Computed values

compound & case & method & remark & lowest site solution energy per atom referenced to gaseous H₂ [eV] \\
\hline
an extra H atom in amorphous Cu60Zr40 & in one cell, at the most stable site, with nearby atoms Zr 2.05, Zr 2.06, Zr 2.13, Zr 2.15 Å away, without zero-point energy & RPBE on rescaled r2SCAN geometries & the same calculation in r2SCAN missed its lab check on diffusion barriers; a learned potential made the glass & -0.68 \\